Computed values

r²SCAN+rVV10 gives C$_{30}$H$_{20}$Cd$_{3}$N$_{14}$S$_{12}$ in P$\bar{1}$ a splitting of the top two valence bands of 0.05 eV.
r2SCAN predicts that La2NiPd3Ga4 in P-4m2 (remark: elastically unstable) has a stiffness matrix element C$_{11}$ of 157 GPa, a stiffness matrix element C$_{12}$ of 70.0 GPa, a stiffness matrix element C$_{13}$ of 94.0 GPa, a stiffness matrix element C$_{33}$ of 136 GPa, a stiffness matrix element C$_{44}$ of 5.4 GPa and a stiffness matrix element C$_{66}$ of -1.0 GPa.
r2SCAN predicts that Nb$_{10}$Ba$_{9}$O$_{30}$ in P$\bar{1}$ has a Nb–O nearest-neighbor distance of 2.01 Å and a Ba–O nearest-neighbor distance of 2.84 Å.
r2SCAN predicts that AlGa$_{2}$PtLa in Imm2 has an average Bader volume of La of 22.2 Å³, an average Bader volume of Pt of 29.6 Å³, an average Bader volume of Ga of 19.0 Å³ and an average Bader volume of Al of 10.4 Å³.
r²SCAN with spin–orbit coupling predicts that MgPTe$_{3}$ in C2/m has a SOC-induced valence-band spin splitting of 0.00 meV, an α (VB spin splitting) of 0.00 eV Å, a conduction-band spin splitting of 0.00 meV and a k-linear conduction-band spin-splitting coefficient of 0.00 eV Å.
r2SCAN gives Pa$_{2}$C$_{2}$S in C2/c a smallest carbon–carbon separation d$_{min}$ of 1.40 Å, a Pa–C nearest-neighbor distance of 2.23 Å and a Pa–S nearest-neighbor distance of 2.86 Å.
r2SCAN gives Li4PdSbO6 in C2 an effective electron mass at 10° to the a direction of 2.8 m₀, a m$_{e}$* at 10° from the ab-plane normal of 5.2 m₀ and a m$_{e}$* along b of 5.7 m₀.
r²SCAN+rVV10 predicts that Ag$_{3}$CuBa$_{2}$Sb$_{4}$ in P$\bar{4}$m2 has a ratio of absorption cross-section to particle volume for a small sphere suspended in water at wavelengths of 400 to 700 nm of 13 μm²/μm³ and a ratio of absorption cross-section to particle volume for a small sphere suspended in water at wavelengths of 700 to 1350 nm of 11 μm²/μm³.
r2SCAN predicts that Re$_{3}$P$_{4}$ in C2/m has an average Bader volume of Re of 14.3 Å³ and an average Bader volume of P of 14.8 Å³.
r²SCAN+U gives Ni$_{3}$OF$_{5}$ in P1 an energy above the ground-state hull of 68 meV/atom and a volumetric mass density of 4.81 g/cm³.
r2SCAN predicts that Ga$_{2}$Pd$_{3}$Y in P6/mmm has an average QTAIM charge of Y of 1.81 e, an average QTAIM charge of Pd of -0.78 e and an average QTAIM charge of Ga of 0.27 e.
As measured, CuBr (F-43m) has a refractive index of 2.16 (at 535 nm) and an electronic permittivity of 4. r²SCAN shifted to the HSE06 gap gives CuBr in P6$_{3}$/mmc a static index of refraction (electronic only) of 2.22, an electronic part of the relative permittivity (ε$_{el}$) of 4.91, a n at 589 nm of 2.44, a double refraction at long wavelengths of 0.274, a birefringence Δn at 589 nm of 0.488 and a photon energy at which the direct absorption coefficient reaches 1 μm⁻¹ of 2.18 eV.